Task: estimate the vdW-DF-cx result for the cesium silver gold oxide Cs$_{6}$AgAuO$_{2}$ (No. 187).
Answer: ΔH$_{mix}$ relative to Cs$_{3}$AuO (P63/mmc) and Cs$_{3}$AgO (P63/mmc) 1.598 meV atom⁻¹